Simulation summary

According to r²SCAN, CaMg2Ga4 (space group C2/c, monoclinic) has a Ca 3d contribution to N(E_F) in states per eV per Ca atom of 0.24, a Ga 4s contribution to N(E_F) in states per eV per Ga atom of 0.062 and a Ga 4p contribution to N(E_F) in states per eV per Ga atom of 0.38.

At the r²SCAN level, CaPd6Bi2 (space group P-3m1, trigonal) shows a Ca 3d contribution to N(E_F) in states per eV per Ca atom of 0.22, a Pd 4d contribution to N(E_F) in states per eV per Pd atom of 0.39, a Bi 6s contribution to N(E_F) in states per eV per Bi atom of 0.094 and a Bi 6p contribution to N(E_F) in states per eV per Bi atom of 0.49.

According to r²SCAN, Cr (space group Pm-3n, cubic) has a Cr 3d contribution to N(E_F) in states per eV per Cr atom of 0.43.

At the r²SCAN level, Pd9InSn2 (space group P4/mmm) shows a Pd 4d contribution to N(E_F) in states per eV per Pd atom of 0.54, an In 5s contribution to N(E_F) in states per eV per In atom of 0.21, an In 5p contribution to N(E_F) in states per eV per In atom of 0.19, a Sn 5s contribution to N(E_F) in states per eV per Sn atom of 0.14 and a Sn 5p contribution to N(E_F) in states per eV per Sn atom of 0.24.

At the r²SCAN level, Sr5MgIn4 (space group P4/mmm, tetragonal) shows a Sr 4d contribution to N(E_F) in states per eV per Sr atom of 0.48, an In 5s contribution to N(E_F) in states per eV per In atom of 0.039 and an In 5p contribution to N(E_F) in states per eV per In atom of 0.63.

According to r²SCAN, Hf3TaC4 (space group R-3m, rhombohedral) has a Hf 5d contribution to N(E_F) in states per eV per Hf atom of 0.16, a Ta 5d contribution to N(E_F) in states per eV per Ta atom of 0.47 and a C 2p contribution to N(E_F) in states per eV per C atom of 0.15.

At the r²SCAN level, YPdCu2Ga4 (space group R-3m, rhombohedral) shows an Y 4d contribution to N(E_F) in states per eV per Y atom of 0.66, a Pd 4d contribution to N(E_F) in states per eV per Pd atom of 0.22, a Cu 3d contribution to N(E_F) in states per eV per Cu atom of 0.094, a Ga 4s contribution to N(E_F) in states per eV per Ga atom of 0.034 and a Ga 4p contribution to N(E_F) in states per eV per Ga atom of 0.33.

According to r²SCAN, Sr2Cu6As3 (space group P-62m) has a Sr 4d contribution to N(E_F) in states per eV per Sr atom of 0.24, a Cu 3d contribution to N(E_F) in states per eV per Cu atom of 0.10, an As 4s contribution to N(E_F) in states per eV per As atom of 0.003 and an As 4p contribution to N(E_F) in states per eV per As atom of 0.27.

At the r²SCAN level, CaY2Ir2 (space group P4/mbm, tetragonal) shows a Ca 3d contribution to N(E_F) in states per eV per Ca atom of 0.25, an Y 4d contribution to N(E_F) in states per eV per Y atom of 0.44 and an Ir 5d contribution to N(E_F) in states per eV per Ir atom of 0.34.

At the r²SCAN+rVV10 level, La6AsP3S2 (space group C2/m, monoclinic) shows a La 5d contribution to N(E_F) in states per eV per La atom of 0.46, a La 4f contribution to N(E_F) in states per eV per La atom of 0.067, an As 4s contribution to N(E_F) in states per eV per As atom of 0.001, an As 4p contribution to N(E_F) in states per eV per As atom of 0.084, a P 3p contribution to N(E_F) in states per eV per P atom of 0.064 and a S 3p contribution to N(E_F) in states per eV per S atom of 0.046.

According to r²SCAN, Y3SnB (space group Pm-3m, cubic) has an Y 4d contribution to N(E_F) in states per eV per Y atom of 0.31, a Sn 5s contribution to N(E_F) in states per eV per Sn atom of 0.002, a Sn 5p contribution to N(E_F) in states per eV per Sn atom of 0.048 and a B 2p contribution to N(E_F) in states per eV per B atom of 0.26.

According to r²SCAN, Ca8PdGa2 (space group C2/m) has a Ca 3d contribution to N(E_F) in states per eV per Ca atom of 0.56, a Pd 4d contribution to N(E_F) in states per eV per Pd atom of 0.066, a Ga 4s contribution to N(E_F) in states per eV per Ga atom of 0.020 and a Ga 4p contribution to N(E_F) in states per eV per Ga atom of 0.74.

According to r²SCAN, ThTcAsN (space group P4/nmm, tetragonal) has a Th 6d contribution to N(E_F) in states per eV per Th atom of 0.042, a Th 5f contribution to N(E_F) in states per eV per Th atom of 0.028, a Tc 4d contribution to N(E_F) in states per eV per Tc atom of 0.93, an As 4s contribution to N(E_F) in states per eV per As atom of 0.003, an As 4p contribution to N(E_F) in states per eV per As atom of 0.095 and a N 2p contribution to N(E_F) in states per eV per N atom of 0.021.

According to r²SCAN, Ba3IrIn3 (space group C2/m, monoclinic) has a Ba 5d contribution to N(E_F) in states per eV per Ba atom of 0.46, an Ir 5d contribution to N(E_F) in states per eV per Ir atom of 0.50, an In 5s contribution to N(E_F) in states per eV per In atom of 0.040 and an In 5p contribution to N(E_F) in states per eV per In atom of 0.63.

According to r²SCAN, ErZn12 (space group I4/mmm) has an Er 5d contribution to N(E_F) in states per eV per Er atom of 0.51 and a Zn 3d contribution to N(E_F) in states per eV per Zn atom of 0.005.

At the r²SCAN level, Ca5Au4Ga (space group P4/mmm, tetragonal) shows a Ca 3d contribution to N(E_F) in states per eV per Ca atom of 0.54, an Au 5d contribution to N(E_F) in states per eV per Au atom of 0.046, a Ga 4s contribution to N(E_F) in states per eV per Ga atom of 0.037 and a Ga 4p contribution to N(E_F) in states per eV per Ga atom of 0.62.

At the r²SCAN level, CeCoPH (space group P4/nmm, tetragonal) shows a Ce 5d contribution to N(E_F) in states per eV per Ce atom of 0.33, a Ce 4f contribution to N(E_F) in states per eV per Ce atom of 2.16, a Co 3d contribution to N(E_F) in states per eV per Co atom of 0.51, a P 3p contribution to N(E_F) in states per eV per P atom of 0.27 and a H 1s contribution to N(E_F) in states per eV per H atom of 0.011.

According to r²SCAN, V5Cr4Pd (space group P4/mmm, tetragonal) has a V 3d contribution to N(E_F) in states per eV per V atom of 0.99, a Cr 3d contribution to N(E_F) in states per eV per Cr atom of 0.49 and a Pd 4d contribution to N(E_F) in states per eV per Pd atom of 0.38.

According to r²SCAN, ZrTi4Co5 (space group P4/mmm, tetragonal) has a Zr 4d contribution to N(E_F) in states per eV per Zr atom of 0.84, a Ti 3d contribution to N(E_F) in states per eV per Ti atom of 0.68 and a Co 3d contribution to N(E_F) in states per eV per Co atom of 0.19.

According to r²SCAN, Ta5Cu (space group C2/m, monoclinic) has a Ta 5d contribution to N(E_F) in states per eV per Ta atom of 0.74 and a Cu 3d contribution to N(E_F) in states per eV per Cu atom of 0.17.

At the r²SCAN+rVV10 level, SrGeBi (space group Cmcm, orthorhombic) shows a Sr 4d contribution to N(E_F) in states per eV per Sr atom of 0.29, a Ge 4s contribution to N(E_F) in states per eV per Ge atom of 0.034, a Ge 4p contribution to N(E_F) in states per eV per Ge atom of 0.35, a Bi 6s contribution to N(E_F) in states per eV per Bi atom of 0.040 and a Bi 6p contribution to N(E_F) in states per eV per Bi atom of 0.41.

At the r²SCAN level, ScRh2Pt (space group P4/mmm) shows a Sc 3d contribution to N(E_F) in states per eV per Sc atom of 0.46, a Rh 4d contribution to N(E_F) in states per eV per Rh atom of 0.80 and a Pt 5d contribution to N(E_F) in states per eV per Pt atom of 0.40.

At the r²SCAN level, CoIrZnAl (space group F-43m, cubic) shows a Co 3d contribution to N(E_F) in states per eV per Co atom of 0.34, an Ir 5d contribution to N(E_F) in states per eV per Ir atom of 0.21, a Zn 3d contribution to N(E_F) in states per eV per Zn atom of 0.016 and an Al 3p contribution to N(E_F) in states per eV per Al atom of 0.17.

At the r²SCAN level, Ca2RhIn6 (space group P-3m1, trigonal) shows a Ca 3d contribution to N(E_F) in states per eV per Ca atom of 0.40, a Rh 4d contribution to N(E_F) in states per eV per Rh atom of 0.86, an In 5s contribution to N(E_F) in states per eV per In atom of 0.085 and an In 5p contribution to N(E_F) in states per eV per In atom of 0.38.

According to r²SCAN, CeNi2B2C (space group I4/mmm, tetragonal) has a Ce 5d contribution to N(E_F) in states per eV per Ce atom of 0.59, a Ce 4f contribution to N(E_F) in states per eV per Ce atom of 1.43, a Ni 3d contribution to N(E_F) in states per eV per Ni atom of 0.61, a B 2p contribution to N(E_F) in states per eV per B atom of 0.23 and a C 2p contribution to N(E_F) in states per eV per C atom of 0.086.

According to r²SCAN, W2NiB2 (space group P4/mbm, tetragonal) has a W 5d contribution to N(E_F) in states per eV per W atom of 0.55, a Ni 3d contribution to N(E_F) in states per eV per Ni atom of 0.43 and a B 2p contribution to N(E_F) in states per eV per B atom of 0.070.

At the r²SCAN level, ZrTiPd4 (space group Cmcm, orthorhombic) shows a Zr 4d contribution to N(E_F) in states per eV per Zr atom of 1.03, a Ti 3d contribution to N(E_F) in states per eV per Ti atom of 1.58 and a Pd 4d contribution to N(E_F) in states per eV per Pd atom of 0.22.

According to r²SCAN, Zr2AuGa (space group P4/mmm, tetragonal) has a Zr 4d contribution to N(E_F) in states per eV per Zr atom of 1.39, an Au 5d contribution to N(E_F) in states per eV per Au atom of 0.21, a Ga 4s contribution to N(E_F) in states per eV per Ga atom of 0.015 and a Ga 4p contribution to N(E_F) in states per eV per Ga atom of 0.34.

At the r²SCAN level, Ta14WSn (space group Cmmm) shows a Ta 5d contribution to N(E_F) in states per eV per Ta atom of 0.97, a W 5d contribution to N(E_F) in states per eV per W atom of 0.51, a Sn 5s contribution to N(E_F) in states per eV per Sn atom of 0.055 and a Sn 5p contribution to N(E_F) in states per eV per Sn atom of 0.23.

According to r²SCAN, Mn2AuN (space group P21/m, monoclinic) has a Mn 3d contribution to N(E_F) in states per eV per Mn atom of 0.35, an Au 5d contribution to N(E_F) in states per eV per Au atom of 0.087 and a N 2p contribution to N(E_F) in states per eV per N atom of 0.18.

According to r²SCAN, Ag9Zn2Sn (space group P4/mmm, tetragonal) has an Ag 4d contribution to N(E_F) in states per eV per Ag atom of 0.037, a Zn 3d contribution to N(E_F) in states per eV per Zn atom of 0.004, a Sn 5s contribution to N(E_F) in states per eV per Sn atom of 0.060 and a Sn 5p contribution to N(E_F) in states per eV per Sn atom of 0.61.

According to r²SCAN, Ca3ScRh8 (space group R3m, rhombohedral) has a Ca 3d contribution to N(E_F) in states per eV per Ca atom of 0.11, a Sc 3d contribution to N(E_F) in states per eV per Sc atom of 0.25 and a Rh 4d contribution to N(E_F) in states per eV per Rh atom of 1.22.